Computed values

Q: What does vdW-DF-cx give for the (010) facet of V2TaMoC4 (space group C2/m, no. 12) (6.0 Å film)?
A: The density of states within about 0.2 eV of the Fermi energy is 0.677 states/eV per atom.

Q: What does HSE give for a sheet of ScSbTe3?
A: The ionisation energy is 5.43 eV.

Task: estimate the GGA-PBEsol result for the (110) facet of Ni2GeSi (space group Pmm2, no. 25) (6.8 Å film).
Answer: average nearest-neighbor distance ⟨d_NN⟩ 2.325 angstrom, geometric slab thickness excluding atomic radii 4.740 angstrom and smallest interatomic separation 2.279 angstrom

Q: What does GGA-PBEsol give for the (11-20) facet of Al2AsSb (space group R3m, no. 160) (6.3 Å film)?
A: The surface formation energy is 0.70 J/m^2.